Simulation summary

r²SCAN run on zinc-blende ZnS in F-43m, interstitial Cr finished: distance from the Cr atom to its nearest neighbour, S (charge +3) = 2.55 Å, distance from the Cr atom to its nearest neighbour, S (charge 0) = 2.34 Å